DFT results

DD-PBE0 on HSE06 geometries gives the In vacancy in bixbyite In2O3 (charge 0, spin 1/2, on the In site with 6 O at a mean 2.19 Å, about C2 symmetry, nucleus: In with 5 O at 2.05 to 2.21 Å, 3.16 Å from the atom with the most spin, mean of 2 alike) (remark: the isotropic part lacks core polarization) a ¹¹⁵In isotropic hyperfine constant of -7.11 MHz and a ¹¹⁵In dipolar hyperfine coupling T (A∥ = A_iso + 2T) of 0.36 MHz.
r²SCAN on HSE06 geometries gives a vacancy of Zn in InGaZnO4 (P2/m) (Ga and Zn ordered in rows, charge -1, spin 1/2, about Cs symmetry, nucleus: In with 6 O at 2.13 to 2.23 Å, 2.21 Å from the atom with the most spin, mean of 2 alike) (remark: this charge is never the stable one; the isotropic part lacks core polarization) a ¹¹⁵In isotropic hyperfine constant of -173 MHz and a ¹¹⁵In dipolar hyperfine coupling T (A∥ = A_iso + 2T) of 1.15 MHz.
PBEsol on HSE06 geometries gives the In vacancy in InP (charge -1, spin 1, about C2v symmetry, nucleus: In with 4 P at 2.51 to 2.59 Å, 4.91 Å from the atom with the most spin, mean of 2 alike) (remark: a lower, rearranged state exists; the ground state is unsure; the isotropic part lacks core polarization) a ¹¹⁵In isotropic hyperfine constant of -11.7 MHz and a ¹¹⁵In dipolar hyperfine coupling T (A∥ = A_iso + 2T) of -0.20 MHz.